Q: What does ωB97M-V with measured sublimation enthalpies give for the reaction Ru(CH2CHCHCH2)(PhEt)(g) + 16 O2(g) → Ru(s) + 12 CO2(g) + 8 H2O(g) (PhEt: ethylbenzene) (remark: this method missed its lab check)?
A: The ΔH_298K for the reaction is -69.92 eV.

Task: estimate the CCSD(T) with measured sublimation enthalpies and rev-vdW-DF2's formation energy of the solid result for the reaction Ni(CH2CHCH2)Cp(g) + SiH4(g) → NiSi(s) + CpH(g) + CH3CHCH2(g) + H2(g).
Answer: ΔH_298K for the reaction -1.79 eV

Q: What does ωB97M(2) with measured sublimation enthalpies give for the reaction of TaF5 gas with 5 Al(CH3)3 gas to form solid tantalum, 5 Al(CH3)2F(g) and 5 CH3(g) (remark: the same calculation in ωB97M-V missed its lab check)?
A: The ΔH_298K for the reaction is 6.76 eV.

Q: What does ωB97M-V with measured sublimation enthalpies and rev-vdW-DF2's formation energy of the solid give for the reaction Co(tmeda)Cl2(g) + 3 SiH3N(CH3)2(g) → CoSi2(s) + tmeda(g) + 3 CH3NCH2(g) + SiCl2(g) + 6 H2(g) (tmeda: tetramethylethylenediamine) (remark: this method missed its lab check)?
A: The ΔH_298K for the reaction is 3.74 eV.

Q: What does ωB97M-V with measured sublimation enthalpies and rev-vdW-DF2's formation energy of the solid give for the reaction Ti(C6H6)2(g) + 3/2 [AlCl3]2(g) + 9/2 H2(g) → Al3Ti(s) + 2 C6H6(g) + 9 HCl(g) (remark: this method missed its lab check)?
A: The ΔH_298K for the reaction is 9.07 eV.

Task: estimate the CCSD(T) with measured sublimation enthalpies result for the reaction Ir(MeCp)(chd)(g) + 63/4 O2(g) → Ir(s) + 12 CO2(g) + 15/2 H2O(g) (chd: 1,3-cyclohexadiene).
Answer: ΔH_298K for the reaction -70.34 eV

Task: estimate the ωB97M(2) with measured sublimation enthalpies and rev-vdW-DF2's formation energy of the solid result for the reaction 2 PtF6(g) + SiH2I2(g) → Pt2Si(s) + 6 F2(g) + H2(g) + I2(g) (remark: the same calculation in ωB97M-V missed its lab check).
Answer: ΔH_298K for the reaction 11.51 eV

Task: estimate the ωB97M(2) with measured sublimation enthalpies result for the reaction Rh(C2H4)2Cp(g) + 49/4 O2(g) → Rh(s) + 9 CO2(g) + 13/2 H2O(g) (remark: the same calculation in ωB97M-V missed its lab check).
Answer: ΔH_298K for the reaction -54.10 eV

Task: estimate the ωB97M-V with measured sublimation enthalpies result for the reaction MoI4(g) + 4/3 NH3(g) → Mo(s) + 2/3 N2(g) + 4 HI(g) (remark: this method missed its lab check).
Answer: ΔH_298K for the reaction 0.41 eV

Q: What does ωB97M(2) with measured sublimation enthalpies and rev-vdW-DF2's formation energy of the solid give for the reaction Ti(N(CH3)2)3Cp(g) + Al(CH3)3(g) → TiAl(s) + 15/4 C2H4(g) + 3 HCN(g) + 7/2 CH4(g) (remark: the same calculation in ωB97M-V missed its lab check)?
A: The ΔH_298K for the reaction is 4.83 eV.

Q: What does ωB97M(2) with measured sublimation enthalpies and rev-vdW-DF2's formation energy of the solid give for the reaction Ni(acac)2(g) + 3/2 [Al(N(CH3)2)3]2(g) → NiAl(s) + 2 Al(N(CH3)2)2(acac)(g) + 5 CH3NCH2(g) + 5/2 H2(g) (acac: acetylacetonate) (remark: the same calculation in ωB97M-V missed its lab check)?
A: The ΔH_298K for the reaction is 4.92 eV.

Q: What does ωB97M(2) with measured sublimation enthalpies and rev-vdW-DF2's formation energy of the solid give for the reaction [RuCl2(CO)3]2(g) + 10 SiH3Cl(g) → Ru2Si3(s) + 7 SiCl2(g) + 6 CO(g) + 15 H2(g) (remark: the same calculation in ωB97M-V missed its lab check)?
A: The ΔH_298K for the reaction is 8.67 eV.

Q: What does ωB97M-V with measured sublimation enthalpies and rev-vdW-DF2's formation energy of the solid give for the reaction 1/2 [NiCl2]2(g) + 5/2 SiH3N(CH3)2(g) → NiSi2(s) + 1/2 SiCl4(g) + 5/2 HN(CH3)2(g) + 5/2 H2(g) (remark: this method missed its lab check)?
A: The ΔH_298K for the reaction is -2.67 eV.

Task: estimate the ωB97M(2) with measured sublimation enthalpies and rev-vdW-DF2's formation energy of the solid result for the reaction of gaseous TiI4 with 6 SiH2I2(g) to give solid TiSi2, 4 SiI4(g) and 6 H2(g) (remark: the same calculation in ωB97M-V missed its lab check).
Answer: ΔH_298K for the reaction -0.43 eV

Task: estimate the ωB97M-V with measured sublimation enthalpies and rev-vdW-DF2's formation energy of the solid result for the reaction MoH2Cp2(g) + 4 SiH3Cl(g) → MoSi2(s) + CpH(g) + 2 SiCl2(g) + 5/2 C2H2(g) + 13/2 H2(g) (remark: this method missed its lab check).
Answer: ΔH_298K for the reaction 5.42 eV

Task: estimate the ωB97M-V with measured sublimation enthalpies and rev-vdW-DF2's formation energy of the solid result for the reaction 3 Rh(Me-amd)(CO)2(g) + 4 SiH4(g) → Rh3Si4(s) + 9/4 HMe-amd(g) + 3/4 CH3NCCH2(g) + 3/4 HCN(g) + 6 CO(g) + 8 H2(g) (HMe-amd: N,N'-dimethylacetamidine, Me-amd: N,N'-dimethylacetamidinate) (remark: this method missed its lab check).
Answer: ΔH_298K for the reaction -3.93 eV

Q: What does CCSD(T) with measured sublimation enthalpies and rev-vdW-DF2's formation energy of the solid give for the reaction 2 Rh(CH2CHCH2)(CO)2(g) + 5 Al(CH3)3(g) → Rh2Al5(s) + 21/2 C2H2(g) + 4 CO(g) + 17 H2(g)?
A: The ΔH_298K for the reaction is 22.44 eV.

Q: What does ωB97M-V with measured sublimation enthalpies and rev-vdW-DF2's formation energy of the solid give for the reaction Ru(tmm)(CO)3(g) + 4 SiH2I2(g) → RuSi(s) + SiI4(g) + 2 C2H4(g) + 2 SiI2(g) + 3 CO(g) + 3 H2(g) (tmm: trimethylenemethane) (remark: this method missed its lab check)?
A: The ΔH_298K for the reaction is 2.72 eV.

Task: estimate the CCSD(T) with measured sublimation enthalpies and rev-vdW-DF2's formation energy of the solid result for the reaction Ta((CH3)3CN)(N(CH3)2)3(g) + 6 Al(C2H5)3(g) → Al3Ta(s) + 3 Al(N(CH3)2)(C2H5)2(g) + (CH3)3CNH2(g) + 12 C2H4(g) + 5 H2(g).
Answer: ΔH_298K for the reaction 7.38 eV

Task: estimate the ωB97M(2) with measured sublimation enthalpies result for the reaction Co(CH2CHCH2)(CO)3(g) → Co(s) + C2H4(g) + 1/2 C2H2(g) + 3 CO(g) (remark: the same calculation in ωB97M-V missed its lab check).
Answer: ΔH_298K for the reaction 4.91 eV

Q: What does ωB97M-V with measured sublimation enthalpies and rev-vdW-DF2's formation energy of the solid give for the reaction Ni(acac)2(g) + 5 AlH(CH3)2(g) → NiAl3(s) + 2 AlH2(acac)(g) + 2/7 CH2CCHCCH(g) + 29/14 H2(g) + 60/7 CH3(g) (acac: acetylacetonate) (remark: this method missed its lab check)?
A: The ΔH_298K for the reaction is 9.91 eV.

Q: What does ωB97M(2) with measured sublimation enthalpies and rev-vdW-DF2's formation energy of the solid give for the reaction Sc(Me-amd)3(g) + 3/2 [AlI3]2(g) + 3 H2(g) → Al3Sc(s) + 3 CH3CHNCH3(g) + 3 HCN(g) + 9 HI(g) (Me-amd: N,N'-dimethylacetamidinate) (remark: the same calculation in ωB97M-V missed its lab check)?
A: The ΔH_298K for the reaction is 17.24 eV.

Q: What does CCSD(T) with measured sublimation enthalpies and rev-vdW-DF2's formation energy of the solid give for the reaction 3 MoH2Cp2(g) + 1/2 Si2H6(g) → Mo3Si(s) + 6 CpH(g) + 3/2 H2(g)?
A: The ΔH_298K for the reaction is -1.77 eV.

Q: What does CCSD(T) with measured sublimation enthalpies and rev-vdW-DF2's formation energy of the solid give for the reaction RhCp(CO)2(g) + 2 Al(CH3)2Cl(g) → RhAl(s) + Al(CH3)Cl2(g) + CpH(g) + 3/2 C2H2(g) + 2 CO(g) + 5/2 H2(g)?
A: The ΔH_298K for the reaction is 2.94 eV.

Task: estimate the ωB97M(2) with measured sublimation enthalpies and rev-vdW-DF2's formation energy of the solid result for the reaction Pt(CH3)2(cod)(g) + 1/2 Si2Cl6(g) → PtSi(s) + CH2CHCCH(g) + 1/2 C2H4(g) + 3/2 C2H2(g) + 2 CH3(g) + 3 HCl(g) (cod: 1,5-cyclooctadiene) (remark: the same calculation in ωB97M-V missed its lab check).
Answer: ΔH_298K for the reaction 9.72 eV

Task: estimate the ωB97M(2) with measured sublimation enthalpies and rev-vdW-DF2's formation energy of the solid result for the reaction Ta((CH3)3CN)(N(CH3)2)3(g) + 2 SiCl4(g) + 1/2 H2(g) → TaSi2(s) + CH3C(CH2)CH3(g) + 2 CH3NCH2(g) + 2 HCN(g) + 8 HCl(g) (remark: the same calculation in ωB97M-V missed its lab check).
Answer: ΔH_298K for the reaction 11.81 eV

Q: What does CCSD(T) with measured sublimation enthalpies and rev-vdW-DF2's formation energy of the solid give for the overall reaction NbBr5(g) + (13/2) SiH3Cl(g) = NbSi2(s) + (5/4) SiBr4(g) + (13/4) SiH2Cl2(g) + (13/2) H2(g)?
A: The ΔH_298K for the reaction is -3.47 eV.

Task: estimate the CCSD(T) with measured sublimation enthalpies and rev-vdW-DF2's formation energy of the solid result for the reaction 3 Ir(CH2CHCH2)(CO)3(g) + 15 SiH2I2(g) → Ir3Si5(s) + 10 SiHI3(g) + 3 CH3CHCH2(g) + 9 CO(g) + 17/2 H2(g).
Answer: ΔH_298K for the reaction -3.99 eV

Task: estimate the ωB97M(2) with measured sublimation enthalpies result for the reaction Ni(Me-amd)2(g) + 2 Al(C2H5)3(g) → Ni(s) + 2 Al(Me-amd)(C2H5)2(g) + C2H4(g) + C2H6(g) (Me-amd: N,N'-dimethylacetamidinate) (remark: the same calculation in ωB97M-V missed its lab check).
Answer: ΔH_298K for the reaction -3.34 eV

Task: estimate the ωB97M-V with measured sublimation enthalpies and rev-vdW-DF2's formation energy of the solid result for the reaction IrH(PF3)4(g) + 5/2 [AlCl3]2(g) + 13 H2(g) → IrAl(s) + 4 AlF3(g) + 15 HCl(g) + 4 PH3(g) (remark: this method missed its lab check).
Answer: ΔH_298K for the reaction 10.25 eV

Q: What does CCSD(T) with measured sublimation enthalpies and rev-vdW-DF2's formation energy of the solid give for the reaction Ru(C6H6)(chd)(g) + AlCl3(g) + 1/2 H2(g) → RuAl(s) + 2 C6H6(g) + 3 HCl(g) (chd: 1,3-cyclohexadiene)?
A: The ΔH_298K for the reaction is 1.06 eV.

Q: What does ωB97M(2) with measured sublimation enthalpies and rev-vdW-DF2's formation energy of the solid give for the reaction TiCl4(g) + 1/2 Si2Cl6(g) + 7/2 H2(g) → TiSi(s) + 7 HCl(g) (remark: the same calculation in ωB97M-V missed its lab check)?
A: The ΔH_298K for the reaction is 4.64 eV.